Calculated properties

compound  symmetry  theory  enthalpy of formation [eV/atom]  experiment
cubic potassium perchlorate  F-43m, no. 216  r2SCAN+rVV10  -0.7  KClO4 (Pnma): formation enthalpy -0.75 eV/atom (298 K)
Sr2Mn3O8  C2/m, no. 12  r2SCAN  -2.5  -
La2Ni4CuSb3  P-4m2  r2SCAN  -0.7  -
Mg2InPN4  Pmn21, no. 31  r2SCAN  -0.9  -